Simulation summary

yttrium tin chloride (Y2SnCl8) in C2/m | r2SCAN+rVV10 | volume per atom: 26 Å3/atom
L21 Ni2HfSn | r2SCAN | volume-normalized absorption cross section of a small nanosphere in water (400–700 nm): 11 μm²/μm³ | volume-normalized absorption cross section of a small nanosphere in water (700–1350 nm): 6.5 μm²/μm³
C8H20BiCuI5N in P-1 | HSE06 | computed bandgap energy: 3.0 eV
Rh2FeSb in I4/mmm | r2SCAN | D(E_F) with spin-orbit interaction: 0.48 per eV per atom